yttrium manganese oxide YMn2O4 in No. 166; GGA-PBE; volume: 12.9 Å³/atom
L12 CrPt3; LDA (remark: doubtful); mean Fermi velocity: 3.022 10⁵ m/s
As8Te9 in No. 166; PBE+D3(BJ); lattice constant a: 4.027 Å; lattice constant c: 94.85 Å; density: 6.537 g/cm³; mean distance to the nearest neighbour: 2.829 Å
TiMoSe2Te2 in No. 6; PBE+D3(BJ); shortest distance from Te to its first shell of neighbours: 2.731 Å; longest distance from Te to its first shell of neighbours: 2.774 Å
gallium aluminum arsenide GaAl2As3 in No. 119, +1% [001] uniaxial strain; GFN1-xTB (tight binding); lowest optical phonon at the zone centre (negative if imaginary): 59.08 cm⁻¹
chromium vanadium sulfide CrVS4 in No. 10, ε_biax = -2% in the (001) plane; PBE+D3(BJ); lattice constant a: 5.310 Å; lattice constant b: 3.134 Å; lattice constant c: 5.685 Å; density: 4.057 g/cm³; mean distance to the nearest neighbour: 2.304 Å; shortest distance from V to its first shell of neighbours: 2.309 Å
cadmium(II) iodide in No. 166; SCAN (remark: doubtful: it includes the strain energy of another functional's geometry); formation energy: -0.84 eV/atom [measured: CdI2 (CdI2 type, P-3m1): formation enthalpy = -203 kJ/mol, or -0.701 eV/atom]
indium aluminum gallium nitride In3AlGa2N6 in No. 157, -1.5% [0001] uniaxial strain; GGA-PBEsol; mean transverse strain: 0.411 %
Pb2HgSeTe2 in No. 107; LDA; density of states within about 0.2 eV of the Fermi level: 0.461 states/eV per atom
lithium bismuth titanium oxide LiBiTi2O6 in No. 146, +2% biaxial strain in (0001), no Poisson relaxation; GGA-PBEsol; hole mass (harmonic mean over directions): 2.326 m_e; energy relative to the unstrained cell: 8.125 meV/atom; mean in-plane stress, positive in tension: 5.516 GPa
yttrium monosulfide in No. 225, at the lattice parameters of LaS; r2SCAN+rVV10; density of states within about 0.2 eV of the Fermi level: 0.550 states/eV per atom; mean Fermi velocity: 7.527 10⁵ m/s
hafnium tin oxide HfSn3O8 in No. 65; r²SCAN; hole mass (harmonic mean over directions): 0.989 m_e
NbWAl10 intermetallic in No. 148; r²SCAN; density: 4.877 g/cm³; mean distance to the nearest neighbour: 2.712 Å; lattice constant a: 4.946 Å; lattice constant c: 26.35 Å; mean distance from the W site to its 12 nearest neighbours: 2.785 Å
C54 TiSi2 in Fddd, +2.4% uniaxial strain along [010]; GGA-PBE; longest distance from Si to its first shell of neighbours: 2.851 Å; mean transverse strain: -0.146 %
ordered W0.5Mo0.5O3 in No. 25, ε_biax = -3% in the (001) plane; LDA; energy relative to the unstrained cell: 36.61 meV/atom; mean in-plane stress, positive in tension: -13.71 GPa
Co2PAs in Pmc21, -3.6% biaxial strain in the (001) plane, other dimensions held; GGA-PBEsol; density of states within about 0.2 eV of the Fermi level: 0.445 states/eV per atom; mean in-plane stress, positive in tension: -18.90 GPa